rhombohedral Nb₂V₂C₃ (space group R3m), N_C (site 1 of 3), 1 in every 12 substituted; DFT-LDA (remark: doubtful: it includes the strain energy of another functional's geometry); substitution energy -1.85 eV
cubic calcium pyrotantalate (space group Fd3̄m), Fe_Ca, 1 in every 8 substituted; r2SCAN meta-GGA; net spin moment of the cell 4 μB; largest spin moment on one atom 3.573 μB
BaMgAu2Ga (space group I-4m2), In substituting for Au, 1 in 10; rMS-RPBEl (remark: doubtful: it includes the strain energy of another functional's geometry); substitution energy 0.76 eV
tetragonal NbAu₂Ag (110) (space group P4/mmm), t_film = 6.1 Å; DFT-LDA; work function 4.78 eV
FeSi-type PtAl, In_Pt, 1 in every 16 substituted; HSE06 hybrid DFT; density of states within about 0.4 eV of the Fermi level 0.151 states/eV per atom
1T-titanium ditelluride (space group P3̄m1), Co_Ti, 1 in every 9 substituted; r²SCAN+rVV10; substitution energy 2.59 eV
tetragonal Y₂IrPt₃Al₄ (space group P4̄m2), Ta_Y, 1 in every 8 substituted; HSE06 hybrid DFT; substitution energy 3.28 eV
hexagonal BiSF (112̄0) (space group P6₃mc), t_film = 4.0 Å; DFT (PBEsol); ionization potential 5.79 eV
La4Sc (space group I4/mmm); PET-OMat-S (machine-learned potential); bulk modulus 25 GPa
hexagonal NiZn₂Al₆ (101̄0) (space group P6̄2m), t_film = 6.0 Å; HSE06 hybrid DFT (remark: doubtful: it includes the strain energy of another functional's geometry); surface energy 0.90 J/m²
rhombohedral V₂CoNiSi₂ (112̄0) (space group R3̄m), t_film = 3.8 Å; DFT (PBEsol); theoretical band gap 0.00 eV
monoclinic Na₂HOBr (space group P2₁/m), V_Na× (4-fold site), 30-atom supercell, referenced to the pure elements; GAM (remark: doubtful: it includes the strain energy of another functional's geometry); formation energy 3.45 eV
TiRh7 (space group Fm-3m), Zr substituting for Ti, 1 in 4; r²SCAN-L (remark: doubtful: it includes the strain energy of another functional's geometry); substitution energy -0.16 eV
tetragonal LaIrRhSb₂ (100) (space group P4/nmm), t_film = 9.1 Å; r2SCAN meta-GGA; mean distance to the nearest neighbour 2.678 Å; distance between the film's outermost nuclei 7.526 Å; shortest distance between two atoms 2.558 Å
trigonal RbHgTlCl₆ (space group P312), Liᵢ×, supercell size: 27 atoms; DD-PBE0; theoretical widest gap near the Fermi level 3.007 eV; largest spin moment on one atom 0.110 μB
tetragonal LaAg₂CdIn (space group P4/mmm); DFT (PBEsol); volume 23.6 Å³ per atom
Hf₂In₅, (100) thin film, ~10 Å thick, outermost In replaced by Zn; r2SCAN meta-GGA; density of states within about 0.2 eV of the Fermi level 0.727 states/eV per atom
orthorhombic Nb₃WMo₂ (100) (space group Cmmm), t_film = 9.0 Å; r²SCAN+SOC; density of states within about 0.2 eV of the Fermi level 0.840 states/eV per atom
U2Co2Sn (space group P4/mbm), (100) surface, 3.6 Å film; DFT-LDA (remark: doubtful: the run may have ended in a false, metastable or unconverged electronic or spin state); work function 3.18 eV
rhombohedral Ba₃FeO₄ (space group R3̄c), Arᵢ×, 32-atom supercell, referenced to the pure elements; DFT (PBEsol); formation energy 3.46 eV
orthorhombic silver sulfide (001) (space group P2₁2₁2₁), t_film = 10.6 Å; DFT (PBEsol); electron affinity 5.07 eV [lab value: Ag2S (P21/c): electron affinity = 3.66 eV]
monoclinic Ge₃Se₄ (010) (space group C2/m), t_film = 7.4 Å; PBEsol+D3(BJ); ionization potential 5.20 eV
rhombohedral La₈GeSe₄S₃ (space group R3̄m), V_La× (next to 3 S and 3 Se), 32-atom supercell, referenced to the pure elements; PET-OMat-S (machine-learned potential); formation energy 2.07 eV
monoclinic barium platinate (space group C2/m); HSEsol; theoretical band gap 3.41 eV